Co2Mn4GeSi (P-4m2, no. 115) by r²SCAN -> slope of ln(magnetic moment) vs. ln(volume) 1.39, modulus of hydrostatic compression 136 GPa
Ga2ScLa2 (C2/m, no. 12) by r²SCAN -> slope of ln(magnetic moment) vs. ln(volume) 2.45, modulus of hydrostatic compression 47.7 GPa
Ir6MnMo (P4/mmm, no. 123) by r²SCAN -> slope of ln(magnetic moment) vs. ln(volume) 0.72, modulus of hydrostatic compression 322 GPa
RuV7 (Im-3m, no. 229) by r²SCAN -> slope of ln(magnetic moment) vs. ln(volume) 10.3, modulus of hydrostatic compression 211 GPa
FeTa3P6O24 (R3, no. 146) by r2SCAN+U -> slope of ln(magnetic moment) vs. ln(volume) 0.01, modulus of hydrostatic compression 68.0 GPa
Fe2TaTi (P4/mmm, no. 123) by r²SCAN -> slope of ln(magnetic moment) vs. ln(volume) 4.68, modulus of hydrostatic compression 155 GPa
MgGd2Ge2 (P4/mbm, no. 127) by r²SCAN -> slope of ln(magnetic moment) vs. ln(volume) 0.04, modulus of hydrostatic compression 74.4 GPa
Mn2YGe2 (I4/mmm, no. 139) by r²SCAN -> slope of ln(magnetic moment) vs. ln(volume) 0.69, modulus of hydrostatic compression 84.7 GPa
Mn5As (Cmmm, no. 65) by r²SCAN -> slope of ln(magnetic moment) vs. ln(volume) 0.72, modulus of hydrostatic compression 75.2 GPa
FeCu6GeSe8 (F-43m, no. 216) by r²SCAN -> slope of ln(magnetic moment) vs. ln(volume) 1.09, modulus of hydrostatic compression 71.6 GPa
La3Al2I2 (C2/m) by r2SCAN+rVV10 -> slope of ln(magnetic moment) vs. ln(volume) 1.73, modulus of hydrostatic compression 40.7 GPa
GaZn2Ni12Hf (P4/mmm, no. 123) by r²SCAN -> slope of ln(magnetic moment) vs. ln(volume) 1.04, modulus of hydrostatic compression 196 GPa
MnBaP (P4/nmm, no. 129) by r2SCAN+rVV10 -> slope of ln(magnetic moment) vs. ln(volume) 0.24, modulus of hydrostatic compression 31.6 GPa
Pd2Mn (C2/m, no. 12) by r²SCAN -> slope of ln(magnetic moment) vs. ln(volume) 0.36, modulus of hydrostatic compression 151 GPa
ZnIr5Cr4 (P4/mmm, no. 123) by r²SCAN -> slope of ln(magnetic moment) vs. ln(volume) 1.73, modulus of hydrostatic compression 227 GPa
ZnLa2P (Cmcm, no. 63) by r2SCAN+rVV10 -> slope of ln(magnetic moment) vs. ln(volume) 0.52, modulus of hydrostatic compression 58.7 GPa
Pt5Mo (Cmmm, no. 65) by r²SCAN -> slope of ln(magnetic moment) vs. ln(volume) 6.21, modulus of hydrostatic compression 271 GPa
ZnPtTi6 (Pm-3, no. 200) by r²SCAN -> slope of ln(magnetic moment) vs. ln(volume) 2.92, modulus of hydrostatic compression 138 GPa
RuCoLa2 (P2_1/m, no. 11) by r²SCAN -> slope of ln(magnetic moment) vs. ln(volume) 0.68, modulus of hydrostatic compression 42.9 GPa
AlLa3Ge3 (Imm2, no. 44) by r²SCAN -> slope of ln(magnetic moment) vs. ln(volume) -1.07, modulus of hydrostatic compression 67.9 GPa
PdNi4Fe (C2/m, no. 12) by r²SCAN -> slope of ln(magnetic moment) vs. ln(volume) 0.51, modulus of hydrostatic compression 204 GPa
ZnPtRuMn (F-43m, no. 216) by r²SCAN -> slope of ln(magnetic moment) vs. ln(volume) 0.74, modulus of hydrostatic compression 198 GPa
FeSrF5 (P2_1/c, no. 14) by r2SCAN+U -> slope of ln(magnetic moment) vs. ln(volume) 0.00, modulus of hydrostatic compression 63.3 GPa
AlGaCr4 (P4/mmm, no. 123) by r²SCAN -> slope of ln(magnetic moment) vs. ln(volume) 1.81, modulus of hydrostatic compression 104 GPa